Simulation summary

Task: estimate the HSE06 (relaxed in HSE06) result for O interstitial in low-density amorphous InGaZnO4 (5.24 g/cm³) (electron chemical potential at the CBM, ½O2 as the reservoir) (remark: a learned potential made the glass; not checked against measurements, and a related check on crystals missed).
Answer: standard deviation of the site-dependent formation energy for the charge state q = 0 0.19 eV, standard deviation of the site-dependent formation energy for the charge state q = -1 0.32 eV and standard deviation of the site-dependent formation energy for the charge state q = -2 0.44 eV

Q: What does r2SCAN give for a substitutional chlorine impurity (Cl_O) in an amorphous oxide of In and Zn in the atomic ratio 5:1 (Fermi level at the conduction-band minimum, relative to ½Cl2 and ½O2) (remark: a learned potential made the glass; not checked against measurements; the sites that gave a value needn't be typical; some sites trap no further electrons; some of its traps are shallow in r2SCAN, and may ionise in a larger cell)?
A: The standard deviation of the site-dependent formation energy for the charge state q = -1 is 0.48 eV.

Q: What does r2SCAN give for N_O in amorphous In-Ga-Zn-O (In:Ga:Zn = 1:3:2) (Fermi level at the conduction-band minimum, relative to ½N2 and ½O2) (remark: a learned potential made the glass; not checked against measurements, and a related check on crystals missed; a single hole may be bound too weakly)?
A: The standard deviation of the site-dependent formation energy for the charge state q = 0 is 0.20 eV.

Task: estimate the r2SCAN result for interstitial H in amorphous In-Ga-Zn oxide (In:Ga:Zn = 2:1:2) (Fermi level at the conduction band minimum, against ½H2) (remark: a learned potential made the glass; not checked against measurements).
Answer: standard deviation of the site-dependent formation energy for the charge state q = +1 0.21 eV and SD over sites of the formation energy E_f in the -1 charge state (non-hydride configurations excluded at -1) 0.28 eV

Task: estimate the HISS result for F on O's site in amorphous In-Ga-Zn oxide (In:Ga:Zn = 2:1:3) (Fermi level at the conduction band minimum, against ½F2 and ½O2) (remark: a learned potential made the glass; not checked against measurements; some of its traps are shallow in r2SCAN, and may ionise in a larger cell).
Answer: standard deviation of the site-dependent formation energy for the charge state q = -1 0.49 eV

Task: estimate the r2SCAN result for H_O in a-GaZnO (Ga:Zn = 1:5) (Fermi level at the conduction-band minimum, relative to ½O2 and ½H2) (remark: a learned potential made the glass; not checked against measurements).
Answer: standard deviation of the site-dependent formation energy for the charge state q = +1 0.42 eV

Task: estimate the HISS result for substitutional hydrogen on an oxygen site, H_O, in amorphous indium gallium zinc oxide (In:Ga:Zn = 1:1:2) (Fermi level at the conduction-band minimum, relative to ½O2 and ½H2) (remark: a learned potential made the glass; not checked against measurements).
Answer: standard deviation of the site-dependent formation energy for the charge state q = +1 0.38 eV

Task: estimate the HSE06 (relaxed in HSE06) result for a substitutional fluorine impurity (F_O) in an amorphous oxide of In and Zn in the atomic ratio 1:3 (Fermi level at the conduction-band minimum, relative to ½F2 and ½O2) (remark: a learned potential made the glass; not checked against measurements; some sites trap no further electrons).
Answer: standard deviation of the site-dependent formation energy for the charge state q = +1 0.36 eV